Calculated properties

crystal & space group & system & functional & remark & result \\
\hline
Al$_2$B$_2$N$_3$As & Pmm2, orthorhombic & - & DFT-PBE & - & V/N 10.1 Å³/atom \\
WRuN$_2$ & P3m1, trigonal & external pressure of 10 GPa & rSCAN & - & electronic density of states near the Fermi level (within about 0.2 eV) 0.555 states/eV per atom \\
TiWO5 & I4mm & - & DFT-PBE & - & V/N 17.8 Å³/atom \\
InS & Fm-3m & - & DFT-PBE & - & K$_0$ 58 GPa \\
CaCu$_2$SnSe$_4$ & I-4, tetragonal & - & MACE-MPA-0 (machine-learned potential) & without LO-TO splitting & highest-frequency Γ mode without LO–TO splitting 208 cm-1 \\
NbS2 & P-3m1 & at 8 GPa & PBE+D3(BJ) & - & electronic density of states near the Fermi level (within about 0.2 eV) 0.463 states/eV per atom; average v$_F$ 5.618 10⁵ m/s; enthalpy relative to the trigonal prismatic 2H phase -8.49 meV atom⁻¹ \\
Sr$_2$Pb$_2$ZrSnTi$_2$O$_{12}$ & I4mm, tetragonal & biaxially strained by -2% in the (110) plane & DFT-PBEsol & doubtful & conduction-band effective mass 0.71 m₀ \\
ordered WS$_{0.5}$Se$_{1.5}$ & P3m1, trigonal & - & PBE+D3(BJ) & - & ΔH$_f$ -0.65 eV/atom \\
ZrSSe & - & nanosheet & MS2 & - & m$_h$* (harmonic average over directions) 0.230 m₀ \\
InAlSb2 & R3m & -0.75% biaxial strain in the (0001) plane & DFT-PBEsol & - & lattice strain Δd/d$_0$ of the (0001) planes 0.450 % \\
K4ZnCSe & R3m & -1% biaxial strain in the (0001) plane & DFT-PBE & - & strain energy E$_s$ 0.748 meV atom⁻¹; avg. in-plane stress (+ = tension) -0.384 GPa \\
CsYGa4H4 & P2/m & - & DFT-r2SCAN & doubtful: it includes the strain energy of another functional's geometry & ΔH$_f$ -0.28 eV/atom \\